Computed values

With r2SCAN, we obtain for In2AlAs3 (P3m1) an elastic constant C33 of 124.9 GPa, an elastic constant C44 of 29.22 GPa, a Poisson's ratio (Hill average) of 0.277, a Vickers hardness (empirical estimate) of 5.042 GPa, a longitudinal speed of sound in a polycrystal of 4.637 km/s and a transverse speed of sound in a polycrystal of 2.576 km/s.

Calculations on InScN2 (P3m1) with BLYP yield an elastic constant C33 of 171.9 GPa and an elastic constant C44 of 46.85 GPa.

With PBEsol, we obtain for Nb3CP2 (R32) an elastic constant C33 of 406.4 GPa and an elastic constant C44 of 134.7 GPa.

With PBEsol, we obtain for TiWGe (P-62m) an elastic constant C33 of 260.3 GPa, an elastic constant C44 of 84.55 GPa, a Poisson's ratio (Hill average) of 0.340, a longitudinal speed of sound in a polycrystal of 5.178 km/s, a transverse speed of sound in a polycrystal of 2.548 km/s and an elastic Debye temperature of 342.1 K.

With PBEsol, we obtain for W2MoN3 (P-6m2) an elastic constant C33 of 730.2 GPa and an elastic constant C44 of 105.9 GPa.

Calculations on ZrSSe (P3m1) (lattice fixed to that of SnSSe) with PBE+D3(BJ) yield an elastic constant C33 of 35.76 GPa and an elastic constant C44 of 11.35 GPa.

Calculations on ZrSiC2 (P3m1) with PBE yield an elastic constant C33 of 347.9 GPa, an elastic constant C44 of 4.36 GPa and a Poisson's ratio (Hill average) of 0.397.

With PBE, we obtain for InSc2N3 (I4/mmm) (lattice fixed to that of YSc2N3) an elastic constant C33 of 243.8 GPa, an elastic constant C44 of 127.6 GPa, a Poisson's ratio (Hill average) of 0.215, a longitudinal speed of sound in a polycrystal of 7.227 km/s, a transverse speed of sound in a polycrystal of 4.355 km/s and an elastic Debye temperature of 614.5 K.

Calculations on ordered Mg0.8Zn0.2Se (I4/m) with PBE yield an elastic constant C33 of 114.1 GPa, an elastic constant C44 of 42.24 GPa, a Poisson's ratio (Hill average) of 0.235, a longitudinal speed of sound in a polycrystal of 5.088 km/s, a transverse speed of sound in a polycrystal of 2.992 km/s and an elastic Debye temperature of 360.3 K.

With PBE, we obtain for ordered In0.5Al0.5P (P3m1) an elastic constant C33 of 146.1 GPa, an elastic constant C44 of 30.49 GPa, a Poisson's ratio (Hill average) of 0.274, a Vickers hardness (empirical estimate) of 5.592 GPa, a longitudinal speed of sound in a polycrystal of 5.750 km/s and a transverse speed of sound in a polycrystal of 3.207 km/s.

With r2SCAN, we obtain for TaC (tantalum monocarbide) (P-62m) an elastic constant C33 of 582.6 GPa and an elastic constant C44 of 134.7 GPa.

Calculations on LiInTe2 (lithium indium ditelluride) (R-3m) with PBEsol yield an elastic constant C33 of 45.48 GPa, an elastic constant C44 of 21.16 GPa, a Poisson's ratio (Hill average) of 0.252, a longitudinal speed of sound in a polycrystal of 3.224 km/s, a transverse speed of sound in a polycrystal of 1.856 km/s and an elastic Debye temperature of 206.4 K.

Calculations on r-boron nitride with GFN1-xTB (tight binding) yield an elastic constant C33 of 10.46 GPa and an elastic constant C44 of 0.52 GPa.

Calculations on ordered SrTi0.5Hf0.5O3 (P4mm) with LDA yield an elastic constant C33 of 259.8 GPa, an elastic constant C44 of 86.46 GPa, a Poisson's ratio (Hill average) of 0.264, a longitudinal speed of sound in a polycrystal of 6.780 km/s, a transverse speed of sound in a polycrystal of 3.841 km/s and an elastic Debye temperature of 547.4 K.

With PBEsol, we obtain for hexagonal diamond elemental silicon an elastic constant C33 of 211.3 GPa, an elastic constant C44 of 47.23 GPa, a Poisson's ratio (Hill average) of 0.235, a Vickers hardness (empirical estimate) of 9.123 GPa, a longitudinal speed of sound in a polycrystal of 8.659 km/s and a transverse speed of sound in a polycrystal of 5.097 km/s. Experiment gives Si (Fd-3m) a longitudinal speed of sound of 8430 m/s and a transverse speed of sound of 5.35 km/s (298 K, isotropic average from elastic moduli). Experiment gives Si (cubic, Fd-3m) a Knoop hardness of 1150 kgf/mm² (298 K). Experiment gives Si (phase not stated) a Poisson's ratio of 0.22 (single crystal, listed for {111} silicon).

With r2SCAN+rVV10, we obtain for In3PAs2 (I-4m2) an elastic constant C33 of 89.54 GPa, an elastic constant C44 of 40.33 GPa, a Poisson's ratio (Hill average) of 0.293, a Vickers hardness (empirical estimate) of 4.584 GPa, a longitudinal speed of sound in a polycrystal of 4.411 km/s and a transverse speed of sound in a polycrystal of 2.386 km/s.